| compound | space group | case | theory | remark | vacancy trapping energy of interstitial boron neglecting zero-point energy (positive when trapping is favorable) [eV] | E_b(B–vacancy) for interstitial B (positive = bound, incl. r²SCAN ZPE) [eV] |
|---|---|---|---|---|---|---|
| V2AlC | P6_3/mmc | one B atom captured by the V monovacancy, nearest neighbors of B: 3 C | RPBE on rescaled r2SCAN geometries | not checked against measurements | 1.87 | 1.84 |